{"formula": "Sr2SiGeH12", "sg": "R-3m, #166", "case": "(0001) biaxial strain, ε∥ = +2.4%, ε⊥ = 0", "xc": "r²SCAN", "average electron effective mass [m_e]": 0.33}
{"formula": "NiMg2SrF8", "sg": "P2/m, #10", "case": "all spins aligned parallel", "xc": "M05", "theoretical Eg [eV]": 6.5}
{"formula": "HfRb4Se4", "sg": "I-42m, #121", "xc": "r²SCAN", "theoretical direct band gap [eV]": 2.699}
{"formula": "Ni4RhFe", "sg": "Amm2, #38", "case": "(001) plane strained biaxially by +1%", "xc": "PBEsol+DMFT", "theoretical Eg [eV]": 0.0}
{"formula": "LiHfRhSn", "sg": "F-43m", "xc": "MGGAC", "theoretical direct band gap [eV]": 1.999}
{"formula": "LaGeTeO6", "sg": "P312, #149", "xc": "r²SCAN+rVV10", "remark": "doubtful: the average over energy may be far from the value at the Fermi level itself, and can even change the other way", "density of electronic states g(E) within roughly 0.2 eV on either side of the Fermi level [states/eV per atom]": 0.490}
{"formula": "CaNa2Br4", "sg": "I4/mmm, #139", "xc": "rMS-RPBEl", "atomic volume [Å³/atom]": 38}
{"formula": "ZnMg3STeSe2", "sg": "Amm2, #38", "xc": "r²SCAN", "remark": "without LO-TO splitting", "highest Γ-point phonon frequency [cm^-1]": 327}
{"formula": "HgLi2GeS3Se", "sg": "Cm, #8", "xc": "PET-OMAD-S (machine-learned potential)", "bulk modulus [GPa]": 40}
{"formula": "InZnRh4Sc2", "sg": "R-3m, #166", "xc": "PET-OMat-S (machine-learned potential)", "elastic constant C44 [GPa]": 60.43, "νH": 0.306, "vL (polycrystal) [km/s]": 5.110, "polycrystalline transverse sound velocity [km/s]": 2.702, "Debye temperature ΘD from the average sound velocity [K]": 356.8}
{"formula": "CsRbNbCl4Br2", "sg": "I-4m2", "case": "+3% uniaxial strain along [001], other dimensions held", "xc": "LDA", "theoretical Eg [eV]": 0.0}
{"formula": "Ni2Co2PtSi10", "sg": "R3m, #160", "case": "under an applied pressure of 3 GPa", "xc": "HSE", "density of electronic states g(E) within roughly 0.4 eV on either side of the Fermi level [states/eV per atom]": 0.148}
{"formula": "TaWMo2Co12", "sg": "P-6m2", "case": "-1% biaxial strain in the (0001) plane", "xc": "r²SCAN", "a [Å]": 5.024, "c lattice constant [Å]": 8.248, "calculated density [g/cm3]": 11.64, "nearest-neighbor distance averaged over all atoms [Å]": 2.455, "shortest W nearest-neighbour distance [Å]": 2.512, "largest W–ligand distance in the first coordination shell [Å]": 2.528}
{"formula": "Fe8V3Mg", "sg": "R3m, #160", "case": "lattice fixed to that of MgTa3Fe8", "xc": "r²SCAN", "remark": "doubtful", "nearest-neighbor distance averaged over all atoms [Å]": 2.540, "mean distance between the vanadium site and the 16 closest atoms [Å]": 2.866}
{"formula": "AlZnRh2Fe2Ti2", "sg": "P-4m2, #115", "xc": "BEEF-vdW", "ΔEf [eV atom⁻¹]": -0.6}
{"formula": "potassium hexafluoroiridate(V) (KIrF6)", "sg": "R-3m, #166", "xc": "LDA", "remark": "doubtful: it includes the strain energy of another functional's geometry", "ΔEf [eV atom⁻¹]": -2.1}